With r2SCAN+rVV10 with HSE06 band edges, we obtain for the Cu2ZnSiTe4(001)/CaMg2N2(0001) heterojunction a valence offset (film less substrate) of 0.278 eV and a conduction offset (film less substrate) of -2.15 eV.
Calculations on the CaF2(110)/NdAlO3(10-14) heterojunction with r2SCAN+rVV10 with HSE06 band edges (remark: 4f levels left out) yield a valence offset (film less substrate) of -2.78 eV and a conduction offset (film less substrate) of 1.04 eV.
Calculations on the CaZrO3(010)/cubic PbTiO3(100) heterojunction with r2SCAN+rVV10 with HSE06 band edges yield a valence offset (film less substrate) of -1.07 eV and a conduction offset (film less substrate) of 1.86 eV.
Calculations on Fm-3m AgBr(100) on P4/nmm LaOBr(001) with r2SCAN+rVV10 with HSE06 band edges yield a valence offset (film less substrate) of 2.03 eV and a conduction offset (film less substrate) of -1.05 eV.
With r2SCAN+rVV10 with HSE06 band edges, we obtain for the CaPtF6(01-12)/CaSnF6(01-12) heterojunction a valence offset (film less substrate) of 2.30 eV and a conduction offset (film less substrate) of -1.02 eV.
With r2SCAN+rVV10 with HSE06 band edges, we obtain for Fm-3m NaI(100) on P-421m AgYTe2(001) a valence offset (film less substrate) of -2.01 eV and a conduction offset (film less substrate) of 1.02 eV.
Calculations on Fm-3m MgO(100) on P-3m1 La2O2Se(01-11), fit 2 with r2SCAN+rVV10 with HSE06 band edges yield a valence offset (film less substrate) of -1.14 eV and a conduction offset (film less substrate) of 2.29 eV.
Calculations on Pnma SrSnO3(010) on I4/mmm Sr2TiO4(001) with r2SCAN+rVV10 with HSE06 band edges yield a valence offset (film less substrate) of 0.0479 eV and a conduction offset (film less substrate) of 0.0871 eV.
Calculations on Fm-3m AgCl(100) on I41/a BaWO4(001) with r2SCAN+rVV10 with HSE06 band edges yield a valence offset (film less substrate) of 2.03 eV and a conduction offset (film less substrate) of -1.83 eV.
Calculations on the NaF(100)/CaWO4(001) heterojunction with r2SCAN+rVV10 with HSE06 band edges yield a valence offset (film less substrate) of -1.63 eV and a conduction offset (film less substrate) of 1.63 eV.
Calculations on the CsBr(110)/CuGaS2(110) heterojunction with r2SCAN+rVV10 with HSE06 band edges yield a valence offset (film less substrate) of -2.22 eV and a conduction offset (film less substrate) of 1.16 eV.
With r2SCAN+rVV10 with HSE06 band edges, we obtain for F-43m ZnTe(111)A on R-3 Zn2SiO4(21-31), fit 2 a valence offset (film less substrate) of 2.85 eV and a conduction offset (film less substrate) of 0.0309 eV.
With r2SCAN+rVV10 with HSE06 band edges, we obtain for the AlP(110)/Y6WO12(11-20) heterojunction, fit 4 a valence offset (film less substrate) of 0.980 eV and a conduction offset (film less substrate) of -1.17 eV.
With r2SCAN+rVV10 with HSE06 band edges, we obtain for the ZnF2(101)/SnO2(101) heterojunction, fit 3 a valence offset (film less substrate) of -1.24 eV and a conduction offset (film less substrate) of 2.06 eV.
Calculations on the GdInO3(11-20)/Sc2O2S(0001) heterojunction with r2SCAN+rVV10 with HSE06 band edges (remark: 4f levels left out) yield a valence offset (film less substrate) of -1.42 eV and a conduction offset (film less substrate) of -1.12 eV.
Calculations on the cubic ZnS(100)/YScO3(100) heterojunction, fit 2 with r2SCAN+rVV10 with HSE06 band edges yield a valence offset (film less substrate) of 1.80 eV and a conduction offset (film less substrate) of -1.09 eV.
Calculations on the MgO(100)/SrS2(112) heterojunction with r2SCAN+rVV10 with HSE06 band edges yield a valence offset (film less substrate) of -2.41 eV and a conduction offset (film less substrate) of 1.91 eV.
Calculations on the CaO(100)/RbLaO2(10-14) heterojunction with r2SCAN+rVV10 with HSE06 band edges yield a valence offset (film less substrate) of -0.0811 eV and a conduction offset (film less substrate) of 0.485 eV.
Calculations on the P2O5(100)/cubic HfO2(110) heterojunction with r2SCAN+rVV10 with HSE06 band edges yield a valence offset (film less substrate) of -5.22 eV and a conduction offset (film less substrate) of -3.04 eV.
With r2SCAN+rVV10 with HSE06 band edges, we obtain for the MgCl2(0001)/Bi2S3(100) heterojunction a valence offset (film less substrate) of -2.84 eV and a conduction offset (film less substrate) of 2.54 eV.
Calculations on the BaF2(111)/HfS2(0001) heterojunction with r2SCAN+rVV10 with HSE06 band edges yield a valence offset (film less substrate) of -2.31 eV and a conduction offset (film less substrate) of 4.68 eV.
With r2SCAN+rVV10 with HSE06 band edges, we obtain for the WSe2(0001)/Ba5Ta4O15(0001) heterojunction a valence offset (film less substrate) of 0.981 eV and a conduction offset (film less substrate) of -1.95 eV.
With r2SCAN+rVV10 with HSE06 band edges, we obtain for the KI(100)/ScAlN2(010) [wurtzite (10-10)] heterojunction a valence offset (film less substrate) of -1.78 eV and a conduction offset (film less substrate) of -1.28 eV.
Calculations on R-3m CdCN2(01-12) on Fm-3m CaO(100) with r2SCAN+rVV10 with HSE06 band edges yield a valence offset (film less substrate) of 0.446 eV and a conduction offset (film less substrate) of -1.27 eV.
With r2SCAN+rVV10 with HSE06 band edges, we obtain for P21/c Pb2O3(10-2) on Pbam PbZrO3(011) a valence offset (film less substrate) of 0.116 eV and a conduction offset (film less substrate) of -1.43 eV.
With r2SCAN+rVV10 with HSE06 band edges, we obtain for the hexagonal BN(0001)/GaSe(0001) (P6_3/mmc) heterojunction a valence offset (film less substrate) of -1.36 eV and a conduction offset (film less substrate) of 2.36 eV.
Calculations on the rhombohedral Al2O3(0001)/ThO2(111) heterojunction with r2SCAN+rVV10 with HSE06 band edges yield a valence offset (film less substrate) of 0.731 eV and a conduction offset (film less substrate) of 2.90 eV.
Calculations on F-43m InAs(100) on Fd-3m ZnGa2O4(100), fit 2 with r2SCAN+rVV10 with HSE06 band edges yield a valence offset (film less substrate) of 3.29 eV and a conduction offset (film less substrate) of -0.842 eV.
With r2SCAN+rVV10 with HSE06 band edges, we obtain for the LiF(100)/PrOI(001) heterojunction (remark: 4f levels left out) a valence offset (film less substrate) of -2.62 eV and a conduction offset (film less substrate) of 4.91 eV.
With r2SCAN+rVV10 with HSE06 band edges, we obtain for P63mc GaN(11-20) on Pna21 MgGeN2(010) a valence offset (film less substrate) of 0.643 eV and a conduction offset (film less substrate) of -0.323 eV.
With r2SCAN+rVV10 with HSE06 band edges, we obtain for the BaF2(110)/BaCeO3(001) heterojunction a valence offset (film less substrate) of -2.13 eV and a conduction offset (film less substrate) of 2.80 eV.
Calculations on the Bi2SiO5(100)/Bi2GeO5(100) heterojunction, fit 3 with r2SCAN+rVV10 with HSE06 band edges yield a valence offset (film less substrate) of 0.152 eV and a conduction offset (film less substrate) of 0.357 eV.